DFT results

Calculations on O substituting for F in SrHF (space group P4/nmm) (1 in 8) with PBEsol (remark: doubtful: the moment doesn't fit the electron count, so bands are partly filled on this k-mesh) yield a net spin magnetic moment per cell of 0.531 Bohr magnetons and a largest atomic spin magnetic moment of 0.047 Bohr magnetons.
Calculations on a substitutional silver impurity at the vanadium site in tetragonal scheelite BiVO4 (substitution level 1/4) with r2SCAN+rVV10 yield a net spin magnetic moment per cell of 0.000 Bohr magnetons and a largest atomic spin magnetic moment of 0.000 Bohr magnetons.
Calculations on a neutral vacant magnesium site in Mg4HfSnO8 (magnesium hafnium tin oxide) (space group F-43m) (periodic cell with 28 atoms) with PBEsol yield a net spin magnetic moment per cell of 2 Bohr magnetons and a largest atomic spin magnetic moment of 0.350 Bohr magnetons.
With BLYP, we obtain for a substitutional tungsten impurity at the cobalt site in Mn2CoAl intermetallic (space group F-43m) (25% W doping) (remark: doubtful: the moment doesn't fit the electron count, so bands are partly filled on this k-mesh) a net spin magnetic moment per cell of 24.48 Bohr magnetons and a largest atomic spin magnetic moment of 2.949 Bohr magnetons.